First-principles data

Mg4Sn3GeP8 [P1] | r2SCAN | volume: 24.2 Å³/atom
Zr-Co-Cu compound Zr3Co2Cu3 [P-62m, No. 189], -1.5% strain applied along the [0001] axis | PET-MAD-S 1.6 (machine-learned potential) | volume: 15.5 Å³/atom
HfMn2Zn3 [P4/mmm] | PBEsol | volume: 14.4 Å³/atom